Crystal & Space group & System & Theory & Result \\
\hline
Cs3ScF6 & P21/c & - & r2SCAN & atomic volume 22 A^3/atom \\
Cu1 In5 Se8 & P$\bar{4}$2m, tetragonal & - & r2SCAN+rVV10 & ΔE$_f$ -0.6 eV/atom \\
tetragonal MnCuAs & - & compare: mixture & PBEsol & GGA-PBEsol atomic volume 13.48 A^3/atom; energy of formation ΔE$_f$ (GGA-PBEsol) -0.027 eV/atom; maximum local magnetic moment (PBEsol) 2.92 Bohr magnetons \\
Ba3 K2 S6 & Pmm2, orthorhombic & - & HSE06 & calculated minimum vertical gap between the valence and conduction bands 2.61 eV \\
Cd1 F6 Fe1 Rb2 & Immm, orthorhombic & - & r2SCAN+U & calculated band gap 2.1 eV \\
H1 La1 P1 Ru1 & P4/nmm, tetragonal & - & r2SCAN & shear modulus μ 71 GPa; tensile modulus 173 GPa \\
BaHgO2 & R-3m & - & HSEsol & calculated band gap 3.9 eV \\
Li1 Lu1 O2 & Pmmn, orthorhombic & - & PBE0 & atomic volume 12 A^3/atom \\
B1 Ca1 Fe1 O4 & Pm, monoclinic & - & r2SCAN & density ρ 3.62 g cm⁻³; energy relative to competing phases 54 meV per atom; atomisation energy per atom 5.99 eV/atom \\
B2 Co3 Zr1 & P6/mmm, hexagonal & - & PBE & ΔE$_f$ -0.6 eV/atom \\
F6 Rb1 Ta1 & P6$_3$/mmc, hexagonal & - & r2SCAN & calculated band gap 7.2 eV \\
Mn1 Ni1 O6 Te1 & P312, trigonal & - & PBE & density ρ 5.78 g cm⁻³; energy relative to competing phases 28 meV per atom; atomisation energy per atom 4.41 eV/atom \\
Si2 Sm7 Tl6 & Cmmm, orthorhombic & - & PBEsol & Hubbard-I promotion energy of an f electron into empty conduction states 5.6 eV \\
KTaS3 & Cmc21 & - & HSE06 & atomic volume 29 A^3/atom \\
Cs2 Te3 Ti1 & C2/m, monoclinic & - & PBE & calculated minimum vertical gap between the valence and conduction bands 0.69 eV \\
S4 Si1 Zn2 & P$\bar{4}$2m, tetragonal & - & r2SCANh & calculated minimum vertical gap between the valence and conduction bands 3.77 eV; density ρ 3.38 g cm⁻³; energy relative to competing phases 36 meV per atom \\
MgRu2O6 & P42/mnm & - & r2SCAN & atomic volume 11 A^3/atom \\
Cu2 Gd1 Mg5 & Immm, orthorhombic & - & r2SCAN & calculated band gap 0.0 eV \\
Al1 O9 P3 & Pnma, orthorhombic & - & r2SCAN & high-frequency dielectric constant ε$_∞$ (r2SCAN) 2.09 \\
Fe2 Np1 Si2 & I4/mmm, tetragonal & - & r2SCAN & density ρ 8.56 g cm⁻³; energy relative to competing phases -29 meV per atom; atomisation energy per atom 5.05 eV/atom; Fermi-level density of states 0.44 per eV per atom \\
Mn1 Ni1 O6 Sb2 & R3, rhombohedral & - & PBE & atomic volume 12 A^3/atom \\
B2 Hf1 Os2 Ta2 & Cmmm, orthorhombic & - & r2SCAN & shear modulus μ 163 GPa; tensile modulus 411 GPa \\
As2 Ba3 Cr2 O5 Sc2 & I4/mmm, tetragonal & - & r2SCAN & density ρ 5.52 g cm⁻³; energy relative to competing phases -21 meV per atom; atomisation energy per atom 5.43 eV/atom; Fermi-level density of states 0.32 per eV per atom \\
Cs1 Ir1 La1 O6 & P312, trigonal & - & PBE & ΔE$_f$ -1.5 eV/atom \\